Calculated properties

## β-Si3N4 (0001) facet functionalized with NH2 at 6.0/nm² and NH at 6.0/nm², surface N atom (bonded to 2 H and Si, and to Al of the adsorbate; donating an H bond to N; level with the adsorbate-free surface's top heavy atom) beside intact adsorbed AlMe2Cl, coverage 0.67 per nm²
r2SCAN+rVV10 results
minimum N–H bond length: 1.02 angstrom
largest bonded N–H distance: 1.03 angstrom
N–Si bond length: 1.79 angstrom
N–Al bond length to the adsorbate: 1.99 angstrom
hydrogen-bond distance from the donated H to the N acceptor: 1.94 angstrom